DFT results

[HSE06] niningerite (magnesium sulfide), temperature: 300: component of the lattice thermal conductivity tensor along c at 300 K (DFT-HSE06, BTE) = 15.76 W/m-K
[HSE06] CsAgCuNbTe4 (Ama2), temperature: 300: component of the lattice thermal conductivity tensor along c at 300 K (DFT-HSE06, BTE) = 0.40 W/m-K
[HSE06] zinc-blende aluminum nitride, temperature: 300: component of the lattice thermal conductivity tensor along c at 300 K (DFT-HSE06, BTE) = 313.47 W/m-K; vs measured: AlN (hexagonal, P63mc): thermal conductivity 285 W/(m K)
[HSE06] calcite-type AlBO3 (R-3c), temperature: 300: component of the lattice thermal conductivity tensor along c at 300 K (DFT-HSE06, BTE) = 40.64 W/m-K